Computed values

crystal, symmetry, system, method, remark, result
CrP4, C2/c, "(001) surface, 5.3 Å film", PBEsol+DMFT, -, largest lasting moment of a d shell in the paramagnet 0.992 μB; largest instantaneous moment of a d shell 2.176 μB; mass enhancement of the quasiparticles 1.850
Ir₄Cu₃O₁₂, Im3̄, "Rh_Ir center, 1 in every 8 substituted", r²SCAN, -, lattice constant a 7.355 Å; mean distance from the doped site to its 6 nearest neighbours 2.003 Å
AlGa₂Si₃P₃, Cm, -, LDA, doubtful, mean electron effective mass 0.32 electron masses
Pd2NiF8, C2/m, "(100) surface, 8.9 Å film", WC, not the ground state, work function 6.8 eV
ScAg₂GaS₄, I4̄, "v_Ag× center (site 1 of 2), relative to the pure elements, supercell of 32 atoms", r²SCAN, doubtful: it includes the strain energy of another functional's geometry, formation energy 1.4 eV
Mg₂Cr₂O₇, C2/m, -, HSEsol, -, mean electron effective mass 1.93 electron masses
Ta₂NbP, Cmcm, "(010) facet, 9.6 Å thin film", r²SCAN, -, density of states within about 0.2 eV of the Fermi level 0.763 states/eV per atom
HfV₃C₄, R3̄m, "(112̄0) facet, 7.5 Å thin film", r²SCAN, -, surface energy 3.1 J/m²